DFT results

- monoclinic Mo$_4$STe$_9$V (#8): rVV10 E$_{form}$ -0.2 eV/atom
- Cu2ZnGeTe4 (I-4), +1.5% uniaxial strain along [001]: DFT (PBEsol) theoretical energy gap 0.0 eV